Calculated properties

optB88-vdW//rev-vdW-DF2 run on reaction Ru(cymene)* + O* → Ru(cyclo[C(C(CH3)2)CHCHC(CH3)CHCH])* + OH* on Ru(0001), cymene: p-cymene (remark: the same calculation in rev-vdW-DF2 missed its lab check; the barrier may be too low, as DFT didn't follow the whole path) finished: activation barrier from the separately adsorbed reactants = 1.44 eV